DFT results

Task: estimate the GGA-PBE result for the (010) surface of Li2PdO2 (Immm) (3.8 Å film).
Answer: CBM depth below vacuum 2.50 eV

Q: What does revPBE give for GeSi₂N₄(010) surface (P2₁/m) (4.4 Å thick film)?
A: The CBM depth below vacuum is 5.02 eV.

Measurements on the (110) surface of GaSb (F-43m) find an electron affinity of 4.06 eV (single crystal, (110) face, photoelectric threshold minus gap).
Task: estimate the WC result for zinc blende gallium(III) antimonide(110) surface (F4̄3m) (12.8 Å thick film).
Answer: CBM depth below vacuum 4.07 eV

Task: estimate the WC result for CuInSSe(112̄0) surface (P3m1) (6.0 Å thick film).
Answer: CBM depth below vacuum 4.63 eV

Task: estimate the HSE06@PBE result for a sheet of SnGeS2 (P21/m) (2 layers).
Answer: CBM depth below vacuum 3.71 eV

Measurements on HfO2 (phase not stated) find an electron affinity of 2.7 eV.
Task: estimate the GGA-PBE result for the (001) surface of monoclinic HfO2 (P21/c) (7.8 Å film).
Answer: CBM depth below vacuum 3.05 eV

Task: estimate the r²SCAN result for γ-YPS(010) surface (10.8 Å thick film).
Answer: CBM depth below vacuum 1.92 eV

Task: estimate the rev-vdW-DF2 result for a sheet of MoSeTe (P3̄m1) (2-layer slab).
Answer: CBM depth below vacuum 3.77 eV

Q: What does PW91 give for a sheet of MoSSe (remark: doubtful)?
A: The CBM depth below vacuum is 3.78 eV.

Q: What does optB88-vdW give for a sheet of ordered WS₀.₅Se₁.₅ (Pmc2₁) (1-layer slab) (remark: doubtful)?
A: The CBM depth below vacuum is 3.98 eV.

Q: What does GGA-PBEsol give for the (010) facet of InI (indium monoiodide) (Cmcm) (18.7 Å thick film)?
A: The CBM depth below vacuum is 3.40 eV.

Task: estimate the HSE result for MgHg₂STe₂(112̄0) surface (P3m1) (8.9 Å thick film).
Answer: CBM depth below vacuum 4.05 eV